{"formula": "Sn-doped polar orthorhombic HfO2 (Pca2₁) with Sn on 6.25% of cation sites", "case": "in-plane lattice fixed to the polar phase's (001) plane at -2% biaxial strain, most stable orientation of this phase, one Hf30Sn2O64 special quasirandom structure", "xc": "r2SCAN", "remark": "not checked against measurements", "energy relative to the polar Pca21 film [meV per formula unit]": -20.1}
{"formula": "charge-compensated Sr-doped tetragonal Hf0.5Zr0.5O2 (P42/nmc) with Sr on 6.25% of cation sites and vacancies on 3.12% of O sites", "case": "in-plane lattice fixed to the polar phase's (111) plane at +2% biaxial strain, most stable orientation of this phase, one Hf15Zr15Sr2O62 special quasirandom structure", "xc": "PBEsol", "remark": "the same calculation in r2SCAN+rVV10 missed its lab check; the tetragonal cell is distorted, and is tetragonal only on average", "energy relative to the polar Pca21 film [meV per formula unit]": -16.1}
{"formula": "ZrO2 (polar orthorhombic Pca2₁) doped with In on 6.25% of the cation sublattice and charge-balanced by vacancies on 1.56% of O sites", "case": "in-plane lattice fixed to the polar phase's (111) plane at +2% biaxial strain, most stable orientation of this phase, one Zr30In2O63 special quasirandom structure", "xc": "HSE06 on r2SCAN+rVV10 geometries", "remark": "not checked against measurements", "energy relative to the polar Pca21 film [meV per formula unit]": 0.0}
{"formula": "Hf0.5Zr0.5O2 (polar orthorhombic Pca2₁) doped with Be on 3.12% of the cation sublattice and charge-balanced by vacancies on 1.56% of O sites", "case": "in-plane lattice fixed to the polar phase's (001) plane at 0% biaxial strain, most stable orientation of this phase, one Zr16Hf15BeO63 special quasirandom structure", "xc": "HSE06 on r2SCAN+rVV10 geometries", "remark": "not checked against measurements", "energy relative to the polar Pca21 film [meV per formula unit]": 0.0}
{"formula": "tetragonal (P42/nmc) Hf0.5Zr0.5O2", "case": "clamped to the polar phase's (101) plane at 0% biaxial strain, in its own lowest orientation, one quasi-random Hf16Zr16O64 cell", "xc": "LDA", "remark": "the same calculation in r2SCAN+rVV10 missed its lab check", "energy relative to the polar Pca21 film [meV per formula unit]": 40.8}
{"formula": "polar orthorhombic (Pca21) HfO2 with Ca on 6.25% of the cation sites and compensating vacancies on 3.12% of the O sites", "case": "clamped to the polar phase's (111) plane at +2% biaxial strain, in its own lowest orientation, one quasi-random Hf30Ca2O62 cell", "xc": "r2SCAN+rVV10", "remark": "not checked against measurements", "energy relative to the polar Pca21 film [meV per formula unit]": 0.0}
{"formula": "centrosymmetric orthorhombic Pbcn HfO2 with O vacancies, not charge-compensated, on 3.12% of the O sites", "case": "Hf32O62 supercell in its lowest-energy orientation, clamped to the -2% biaxially strained (001) plane of the polar phase", "xc": "r2SCAN", "remark": "not checked against measurements", "energy relative to the polar Pca21 film [meV per formula unit]": 14.3}
{"formula": "polar orthorhombic (Pca21) ZrO2 with La on 6.25% of the cation sites and compensating vacancies on 1.56% of the O sites", "case": "clamped to the polar phase's (111) plane at -1% biaxial strain, in its own lowest orientation, one quasi-random Zr30La2O63 cell", "xc": "PBEsol", "remark": "not checked against measurements", "energy relative to the polar Pca21 film [meV per formula unit]": 0.0}
{"formula": "lanthanum and tantalum co-doped tetragonal-phase HfO2 (P42/nmc), at 6.25% and 6.25% of cation sites, respectively", "case": "in-plane lattice fixed to the polar phase's (001) plane at 0% biaxial strain, most stable orientation of this phase, one Hf28La2Ta2O64 special quasirandom structure", "xc": "r2SCAN", "remark": "the same calculation in r2SCAN+rVV10 missed its lab check; the tetragonal cell is distorted, and is tetragonal only on average", "energy relative to the polar Pca21 film [meV per formula unit]": 38.8}
{"formula": "charge-compensated Gd-doped tetragonal ZrO2 (P42/nmc) with Gd on 12.5% of cation sites and vacancies on 3.12% of O sites", "case": "in-plane lattice fixed to the polar phase's (001) plane at 0% biaxial strain, most stable orientation of this phase, one Zr28Gd4O62 special quasirandom structure", "xc": "r2SCAN+rVV10", "remark": "this method missed its lab check; a more distorted form of the stress-free polar phase is lower; the tetragonal cell is distorted, and is tetragonal only on average", "energy relative to the polar Pca21 film [meV per formula unit]": -28.6}
{"formula": "Sc-doped antipolar orthorhombic Pbca HfO2 with 6.25% Sc on the cation sites and 1.56% charge-compensating O vacancies on the O sites", "case": "in-plane lattice fixed to the polar phase's (111) plane at -3% biaxial strain, most stable orientation of this phase, one Hf30Sc2O63 special quasirandom structure", "xc": "PBEsol", "remark": "not checked against measurements", "energy relative to the polar Pca21 film [meV per formula unit]": -26.2}
{"formula": "polar orthorhombic (Pca21) Hf0.5Zr0.5O2 with Sc on 12.5% of the cation sites and compensating vacancies on 3.12% of the O sites", "case": "clamped to the polar phase's (001) plane at +2% biaxial strain, in its own lowest orientation, one quasi-random Hf14Zr14Sc4O62 cell", "xc": "r2SCAN", "remark": "not checked against measurements", "energy relative to the polar Pca21 film [meV per formula unit]": -14.1}